Calculated properties

[r²SCAN] CdSc2S4 (#227), neutral v_S, S-rich: formation enthalpy = 3.48 eV
[r²SCAN] HfTa5N10 (#38), neutral v_N, N-rich: formation enthalpy = -2.73 eV
[r2SCAN+rVV10] Sm5Ag2Sb (#140), neutral v_Sb, Sb-rich: formation enthalpy = 4.48 eV
[r2SCAN+rVV10] Bi6Zn2Te4Se2S5 (#164), neutral v_Zn, Zn-rich: formation enthalpy = 2.96 eV
[r²SCAN] Ca4Al2As2Se3 (R-3m), neutral Se vacancy, Se-rich: formation enthalpy = 5.07 eV
[r²SCAN] Lu7ScHf6N14 (#1), neutral v_N, N-rich: formation enthalpy = 4.51 eV
[r²SCAN] Mn2Co5Si12 (I4/mmm), neutral Mn vacancy, Mn-rich: formation enthalpy = 0.42 eV
[r²SCAN] Sr8MgAl3Nb4O24 (#83), neutral v_O, O-rich: formation enthalpy = 0.19 eV